{"formula": "KH3O2", "sg": "P21/c", "case": "neutral H vacancy (site 1 of 3), 24-atom cell, from the pure elements", "xc": "PBEsol", "defect formation energy [eV]": 3.11}
{"formula": "In5AlP6", "sg": "C2", "case": "Te substituting for P (site 3 of 3), 1 in 18", "xc": "HSE06", "remark": "doubtful: it includes the strain energy of another functional's geometry", "substitution energy [eV]": 1.32}
{"formula": "YAsTe", "sg": "P4/nmm", "case": "neutral vacancy on the yttrium sublattice, supercell size: 48 atoms, reference: pure elements", "xc": "PBEsol", "remark": "doubtful: the cells may differ in a second way, such as a distortion that only some of them made, so their differences needn't come from the stated change", "defect formation energy [eV]": 5.54}
{"formula": "Si2CN4", "sg": "Pc", "case": "chromium-on-silicon substitution, sublattice concentration 1/8", "xc": "r2SCAN", "calculated largest gap near E_F [eV]": 1.565, "calculated occupied-unoccupied gap [eV]": 1.565}